Calculated properties

| compound | space group | case | experimental value | functional | remark | result |
|---|---|---|---|---|---|---|
| Mn5Al2B2 | Cmce | - | - | r²SCAN | - | incompressibility 123 GPa |
| CuAu-type NaBi | - | - | - | r²SCAN | - | incompressibility 32 GPa |
| Zr4PbC3 (0001) | R-3m | - | - | r²SCAN | - | surface formation energy 1.47 J/m^2 |
| aluminum tantalate | C2/m | - | - | r²SCAN | - | formation energy from the elements -3.20 eV/atom |
| Hf2Ta2Al3 (10-13) | P6/mmm | - | - | r²SCAN | - | surface formation energy 2.40 J/m^2 |
| Na2NiH5 | P4/nmm | - | - | r²SCAN | - | ρ_calc 2.10 g/cm³; E_compound − E_competing phases 87 meV atom⁻¹; E_coh 2.48 eV/atom |
| K3SbS3 | P213 | - | - | r2SCAN+rVV10 | - | cell volume per atom 29.5 Å^3/atom |
| Fe3GaGe2 | P6/mmm | - | - | r2SCAN+DMFT at 600 K with a fixed double counting, paramagnetic | - | DMFT bandgap Eg in the PM phase 0.0 eV; instantaneous local moment from dynamical mean-field theory 2.029 Bohr magnetons; long-time local moment from DMFT 1.22 Bohr magnetons |
| Be3N2 | P63/mmc | - | density 2.71 g/cm³ (β, hexagonal, theoretical density) | r²SCAN | - | ρ_calc 2.70 g/cm³; E_compound − E_competing phases 31 meV atom⁻¹; E_coh 5.38 eV/atom |
| Na3PtO4 | P2/c | - | - | r²SCAN | the magnetic order is undecided | net magnetization 0.12 μB per atom |
| rhombohedral BiFeO3 | R3c | - | - | a switching path (energies and Berry phases in r2SCAN+U) | - | intrinsic coercive electric field Ec 11.6 MV/cm |
| BaMgF4 | Cmcm | - | BaMgF4 (orthorhombic, Cmc21): shear modulus 33.18 GPa (293 K, Hill average of single-crystal constants, ultrasonic pulse) | r2SCAN+rVV10 | - | modulus of rigidity (G) 36 GPa; elastic modulus 91 GPa |
| Ca3MgO4 | Cmmm | - | - | r²SCAN | - | modulus of rigidity (G) 84 GPa; elastic modulus 205 GPa |
| Sr2CuSi | R3m | - | - | r²SCAN | - | ρ_calc 3.48 g/cm³; E_compound − E_competing phases 4 meV atom⁻¹; E_coh 3.39 eV/atom; Fermi-level density of states 0.70 per eV per atom |
| B3 silver(I) fluoride | - | - | AgF (Fm-3m): density 7.076 g/cm³ (293 K), cohesive energy 571 kJ/mol (heats of formation) | r²SCAN | - | ρ_calc 5.51 g/cm³; E_compound − E_competing phases 156 meV atom⁻¹; E_coh 2.88 eV/atom |
| Ag2BeSnSe4 | I-4 | - | - | HSE06 | - | calculated smallest direct gap 1.41 eV; calculated electronic band gap Eg with SOC included 1.35 eV |
| TiTa8 | I4/mmm | - | - | r²SCAN | - | ρ_calc 15.38 g/cm³; E_compound − E_competing phases 38 meV atom⁻¹; E_coh 7.56 eV/atom; Fermi-level density of states 1.42 per eV per atom |
| BeAl2SiN4 | Pc | - | - | the RPA on formation and cohesion (on r2SCAN's orbitals) | - | formation energy in the random phase approximation -1.46 eV/atom; E_coh (RPA) 5.61 eV/atom |
| Hf2CSb | P6_3/mmc | - | - | HSE06 with spin-orbit coupling | - | calculated band gap 0.00 eV |
| ε-iron | - | no spin | Fe (phase not stated): band gap 0 eV (a metal, no gap) | r²SCAN | - | calculated band gap 0.00 eV |
| CeNiGa2 | Cmmm | - | - | r²SCAN | - | cell volume per atom 18.9 Å^3/atom |
| SnSb2Te3 | P3m1 | - | - | r2SCAN+rVV10 | - | net magnetization 0.00 μB per atom |
| Ca5Al2Bi6 | Pbam | - | - | ab initio molecular dynamics (r2SCAN+rVV10, at a learned potential's melting point) | with its light atoms made heavier | liquid-phase diffusion constant ⟨D⟩ averaged over all atoms at the computed melting point, from DFT-MD 1.5 10⁻⁵ cm²/s |
| lutetium niobate | P4/mmm | - | - | r²SCAN | - | modulus of rigidity (G) 63 GPa; elastic modulus 173 GPa |
| pyrite-type cobalt phosphosulfide | - | - | - | r2SCAN+rVV10 | - | modulus of rigidity (G) 142 GPa; elastic modulus 331 GPa |
| Tl4SeI2 (111) | Pbam | - | - | r2SCAN+rVV10 | - | surface formation energy 0.25 J/m^2 |
| PrCoB | P4/nmm | - | - | r2SCAN+DMFT at 600 K with a fixed double counting | 4f levels left out | share of the density of states projected onto magnetic ions at the poorer gap edge in dynamical mean-field theory (0 if there is no gap or a wide band sets it) 0.00 % |
| chalcopyrite LiInTe2 | I-42d | - | band gap 1.46 eV (chalcopyrite) | GW (G0W0 from r2SCAN) | - | calculated band gap 2.72 eV |
| Li2CaGeSe4 (110) | I-42m | - | - | r²SCAN | - | surface formation energy 0.40 J/m^2 |
| Ba2NiZn | R3m | (0001) surface, no spin | - | r²SCAN | - | surface formation energy 0.23 J/m^2 |
| BaYCuTe3 | Cmcm | - | - | r2SCAN+rVV10 | - | ρ_calc 6.01 g/cm³; E_compound − E_competing phases -33 meV atom⁻¹; E_coh 4.50 eV/atom |
| KCa5Mg5AlSi12O36 | C2 | - | - | r²SCAN | - | modulus of rigidity (G) 77 GPa; elastic modulus 191 GPa |